Calculated properties

PBEsol run on MgGeP2 [I-42d, tetragonal] finished: lowest optical phonon at the zone centre (negative if imaginary) = 99.46 cm⁻¹, mean lattice thermal conductivity at 300 K = 15.85 W/(m K), lattice thermal conductivity across the c axis at 300 K = 15.21 W/(m K), lattice thermal conductivity along the c axis at 300 K = 17.14 W/(m K), mean lattice thermal conductivity at 300 K with a single isotope of each element = 16.47 W/(m K)
r²SCAN+rVV10 run on MoO3-II finished: lowest optical phonon at the zone centre (negative if imaginary) = 99.22 cm⁻¹
WC run on intermetallic TiAuGa [F-43m, cubic], lattice fixed to that of HfAuGa (remark: without LO-TO splitting) finished: highest zone-center phonon = 188 cm⁻¹
PBEsol run on titanium zirconium molybdenum nitride Ti2ZrMoN4 [P-6m2, hexagonal] finished: calculated band gap = 0.00 eV
PET-OMAD-S (machine-learned potential) run on Cd3Hg2STe4 [R3m, rhombohedral] (remark: without LO-TO splitting) finished: highest zone-center phonon = 244 cm⁻¹
PBEsol run on magnesium zirconium titanium nitride Mg3ZrTi2N6 [C2/m, monoclinic] (remark: doubtful) finished: mean electronic relative permittivity = 10.70, long-wavelength refractive index (mean over directions) = 3.272
vdW-DF-cx run on ordered Hf0.75Ti0.25O2 [C2/m, monoclinic] (remark: doubtful: it includes the strain energy of another functional's geometry) finished: formation energy = -3.61 eV per atom
HSE06 run on Sr3Zn3BiAs2H3 [R3], at 2.5 GPa finished: calculated smallest direct gap = 1.934 eV
PBEsol run on magnesium mercury zinc sulfide MgHgZnS3 [Pmm2, orthorhombic] finished: calculated smallest direct gap = 1.042 eV
LDA run on Cs2K2H3Br [Pmmm, orthorhombic] finished: formation energy = -0.65 eV per atom
r²SCAN run on cesium scandium aluminum telluride Cs2ScAlTe4 [C2, monoclinic], ε_biax = +2% in the (001) plane (remark: without LO-TO splitting) finished: highest zone-center phonon = 340 cm⁻¹
r²SCAN+D3(BJ) run on Ba4Sr2ZrO8 [I4/mmm] finished: electron effective mass = 0.62 electron masses
PBEsol run on titanium indium carbide Ti2InC [P63/mmc, hexagonal], -1.5% strain applied along the [0001] axis (remark: without LO-TO splitting) finished: highest zone-center phonon = 651 cm⁻¹
r²SCAN run on MgHfN2 [R-3m], at 5 GPa finished: lowest optical phonon at the zone centre (negative if imaginary) = 174.1 cm⁻¹
HISS run on barium tantalum oxide BaTa2O6 [Pbam, orthorhombic] finished: lowest optical phonon at the zone centre (negative if imaginary) = 55.54 cm⁻¹
PBEsol run on magnesium lanthanum palladium germanide MgLaPd2Ge2 [P-3m1, trigonal] finished: lowest optical phonon at the zone centre (negative if imaginary) = 63.35 cm⁻¹
PBEsol run on Rb4AlGa3Si2Ge2 [Imm2, orthorhombic], +0.8% strain applied along the [001] axis finished: energy relative to the unstrained cell = 0.536 meV/atom, uniaxial stress, positive in tension = 0.732 GPa
PBEsol+SOC run on intermetallic Pd5Zn [Cmmm, orthorhombic] finished: density of states within about 0.2 eV of the Fermi level = 1.075 states/eV per atom
HSE06 run on Zn2HgAsI3 [Pm] finished: calculated smallest direct gap = 1.595 eV
PBEsol run on Hf4C3N [Pm-3m, cubic] finished: electron-phonon coupling constant λ = 0.326, electrons' mean free path at 300 K = 12.54 nm
BLYP run on MgZn3Se4 [P3m1] finished: hole mass (harmonic mean over directions) = 0.277 m_e
PBEsol run on K5H4F [R-3m] finished: hole mass (harmonic mean over directions) = 2.056 m_e, shear modulus (Hill average) = 12.31 GPa, Young's modulus (Hill average) = 29.89 GPa, elastic constant C11 = 33.39 GPa, elastic constant C12 = 8.76 GPa
PBEsol run on intermetallic Hg2PdCu3 [P-3m1, trigonal] finished: volume = 14.7 Å³ per atom
r²SCAN run on Li2MgGeSe4 [I-4, tetragonal] finished: static dielectric constant = 7.3